Simulation summary

crystal  case  method  remark  ΔE_ads (negative for stable adsorption) [eV]  formation energy relative to Ru(s), CH4(g), NH3(g), H2O(g) and H2(g) [eV]
Ru(Me-amd)2(CO)2 adsorbed on Ru(10-11)  Me-amd: N,N'-dimethylacetamidinate  rev-vdW-DF2  this method missed its lab check; some starts fell apart, so it may be short-lived  -5.37  7.77